{"formula": "Ga5SiTe4", "sg": "I4/m", "xc": "PET-OMat-S (machine-learned potential)", "C44 [GPa]": 21.67, "Poisson's ratio from the Hill-averaged bulk and shear moduli": 0.231, "aggregate compressional wave velocity V_P [km/s]": 2.878, "transverse sound velocity v_t of the polycrystalline aggregate [km/s]": 1.702, "Debye temperature from elastic wave velocities [K]": 186.4}
{"formula": "Ti2CrZn", "sg": "P4/mmm", "xc": "MACE-MPA-0 (machine-learned potential)", "C44 [GPa]": 35.80, "Poisson's ratio from the Hill-averaged bulk and shear moduli": 0.351, "aggregate compressional wave velocity V_P [km/s]": 5.199, "transverse sound velocity v_t of the polycrystalline aggregate [km/s]": 2.493, "Debye temperature from elastic wave velocities [K]": 340.6}
{"formula": "Sr5CaCd4", "sg": "P4/mmm", "xc": "PET-OMat-S (machine-learned potential)", "C44 [GPa]": 15.66, "Poisson's ratio from the Hill-averaged bulk and shear moduli": 0.224, "aggregate compressional wave velocity V_P [km/s]": 2.995, "transverse sound velocity v_t of the polycrystalline aggregate [km/s]": 1.787, "Debye temperature from elastic wave velocities [K]": 177.2}
{"formula": "GeSi12C", "sg": "R3m", "xc": "MACE-MPA-0 (machine-learned potential)", "C44 [GPa]": 40.76, "Poisson's ratio from the Hill-averaged bulk and shear moduli": 0.279, "empirically estimated Vickers hardness [GPa]": 6.868, "aggregate compressional wave velocity V_P [km/s]": 7.563, "transverse sound velocity v_t of the polycrystalline aggregate [km/s]": 4.188, "Debye temperature from elastic wave velocities [K]": 518.0}
{"formula": "Pt3Cu2", "sg": "R-3m", "xc": "PET-OMAD-S (machine-learned potential)", "C44 [GPa]": 39.59, "Poisson's ratio from the Hill-averaged bulk and shear moduli": 0.359, "aggregate compressional wave velocity V_P [km/s]": 4.248, "transverse sound velocity v_t of the polycrystalline aggregate [km/s]": 1.992, "Debye temperature from elastic wave velocities [K]": 278.6}
{"formula": "V4MoSi3C8", "sg": "P3m1", "xc": "PET-OMat-S (machine-learned potential)", "C44 [GPa]": 47.36, "Poisson's ratio from the Hill-averaged bulk and shear moduli": 0.340, "aggregate compressional wave velocity V_P [km/s]": 8.105, "transverse sound velocity v_t of the polycrystalline aggregate [km/s]": 3.991, "Debye temperature from elastic wave velocities [K]": 594.0}
{"formula": "CuTlSe2", "sg": "P-4m2", "xc": "MACE-MPA-0 (machine-learned potential)", "C44 [GPa]": 12.02, "Poisson's ratio from the Hill-averaged bulk and shear moduli": 0.380, "aggregate compressional wave velocity V_P [km/s]": 2.931, "transverse sound velocity v_t of the polycrystalline aggregate [km/s]": 1.289, "Debye temperature from elastic wave velocities [K]": 145.1}
{"formula": "Nb3TiGe2Sn2", "sg": "P3m1", "xc": "PET-OMAD-S (machine-learned potential)", "C44 [GPa]": 125.5, "Poisson's ratio from the Hill-averaged bulk and shear moduli": 0.275, "aggregate compressional wave velocity V_P [km/s]": 5.306, "transverse sound velocity v_t of the polycrystalline aggregate [km/s]": 2.957, "Debye temperature from elastic wave velocities [K]": 366.2}
{"formula": "HfNbMnFe", "sg": "F-43m", "xc": "SG4", "C44 [GPa]": 62.15, "Poisson's ratio from the Hill-averaged bulk and shear moduli": 0.317, "aggregate compressional wave velocity V_P [km/s]": 5.443, "transverse sound velocity v_t of the polycrystalline aggregate [km/s]": 2.816, "Debye temperature from elastic wave velocities [K]": 386.2}
{"formula": "RuCo2NiAl2", "sg": "P3m1", "xc": "DFT (LDA)", "remark": "doubtful", "C44 [GPa]": 84.40, "E_MCA (positive: easy axis, negative: easy plane) [meV/atom]": 0.045, "MAE per unit volume (positive for easy-axis anisotropy) [MJ/m³]": 0.640, "element-resolved orbital moment for the most magnetic element [μ_B]": 0.009, "Poisson's ratio from the Hill-averaged bulk and shear moduli": 0.310, "aggregate compressional wave velocity V_P [km/s]": 6.650}
{"formula": "Ni2CuIn2", "sg": "P-3m1", "xc": "MACE-MPA-0 (machine-learned potential)", "C44 [GPa]": 45.02, "Poisson's ratio from the Hill-averaged bulk and shear moduli": 0.357, "aggregate compressional wave velocity V_P [km/s]": 4.074, "transverse sound velocity v_t of the polycrystalline aggregate [km/s]": 1.924, "Debye temperature from elastic wave velocities [K]": 253.6}
{"formula": "Ba2In6Cd", "sg": "P-3m1", "xc": "MACE-MPA-0 (machine-learned potential)", "C44 [GPa]": 17.20, "Poisson's ratio from the Hill-averaged bulk and shear moduli": 0.286, "aggregate compressional wave velocity V_P [km/s]": 2.789, "transverse sound velocity v_t of the polycrystalline aggregate [km/s]": 1.527, "Debye temperature from elastic wave velocities [K]": 162.3}